Zn2As3Br (C2/c) by TASK → CBM effective mass 0.32 m0
Rb2AuCuTe2 (C2/m) by PBEsol → isotropic aggregate VS 0.907 km s⁻¹, Debye temperature from elastic constants 90.52 K
Ta5Pt (Cmmm), on the lattice of V5Pt by r2SCAN → frequency of the lowest Γ-point optical mode (negative values denote imaginary frequencies) 125.7 cm⁻¹
Sn3InO (Pm-3m) by HSE06 → mean atomic volume 22.9 Å³/atom
InMgF3 (Pm-3m) by r2SCAN → calculated smallest valence-to-conduction band gap at the same k-point 3.424 eV
Al3B2As5 (R3m) by SevenNet-l3i5 (machine-learned potential) (remark: without LO-TO splitting) → top zone-centre optical mode 628 cm⁻¹
GeSiC2 (P-6m2), +1% uniaxial strain along [11-20] by GFN1-xTB (tight binding) → strain energy Es 1.710 meV per atom, uniaxial stress (+ tensile, − compressive) 3.015 GPa
HfNbPd (P4/nmm), on the lattice of HfNbAg by HSE06 → calculated energy gap 0.00 eV
TiMo3 (Fm-3m) by r2SCAN-L → mean atomic volume 15.7 Å³/atom
In2Al2N3Sb (Pm) by PET-OMat-S (machine-learned potential) → mean atomic volume 17.0 Å³/atom
TiNbAs (P4/nmm) by PBEsol (remark: without LO-TO splitting) → top zone-centre optical mode 310 cm⁻¹
TiSnS2Se2 (Pm), at 6 GPa by rVV10 → frequency of the lowest Γ-point optical mode (negative values denote imaginary frequencies) 64.42 cm⁻¹
Cd2Fe3Si (R-3m) by HSE12s → DOS near EF (about ±0.2 eV) 0.240 states/eV per atom, spin polarisation of the electronic states near the Fermi level -7.06 %, highest spin moment of any atom 3.161 μB
In2AlGaS4 (P1) by HSE06 → CBM effective mass 0.39 m0
MgHgS2 (P-4m2), -2% uniaxial strain along [100] by HSE06 → calculated energy gap 1.93 eV
AlGa3GeSb2Te (Cm) by PBEsol → Voigt–Reuss–Hill shear modulus 29.97 GPa, Young's modulus (Voigt–Reuss–Hill average) 75.36 GPa, largest normal-mode wavenumber at the simulation cell's Brillouin-zone center 343.9 cm⁻¹, Ga4GeSb2Te–Al4GeSb2Te mixing energy (I-42m endmembers as reference) 1.732 meV per atom, VRH Poisson's ratio 0.257, vL (polycrystal) 4.231 km s⁻¹
HfZrS3Se (Pm), -1% uniaxial strain along [001] by rVV10 → strain energy Es 0.884 meV per atom, uniaxial stress (+ tensile, − compressive) -1.194 GPa
zincblende SiGe (F-43m), +3.6% uniaxial strain along [001], other dimensions held by HSE06 → calculated energy gap 0.94 eV; vs lab value: Si0.5Ge0.5 (alloy, amorphous): optical gap 1.43 eV (film, hydrogenated a-Si,Ge:H, about 50 at.% Ge, magnetron sputtered, Tauc plot)
Sr2Pb4Sb3As (Cm) by N12-SX → calculated energy gap 0.33 eV
In2BiAs (I-42d) by LDA → mean atomic volume 31.4 Å³/atom
ThSe2Cl2 (C2/m), -1.5% biaxial strain in the (001) plane by r2SCAN+D3(BJ) → lattice parameter a 6.840 Å, b 13.15 Å, lattice constant c 6.893 Å, ρ 5.269 g/cm3, average nearest-neighbor distance ⟨dNN⟩ 2.607 Å, shortest Cl–X distance (X in the first shell) 2.769 Å
Mg4CdTe5 (R3m) by PBEsol → CBM effective mass 0.14 m0
NiCu2 (I4/mmm) by BEEF-vdW → mean atomic volume 11.8 Å³/atom
TaMo4 (R-3m) by r2SCAN → frequency of the lowest Γ-point optical mode (negative values denote imaginary frequencies) 180.0 cm⁻¹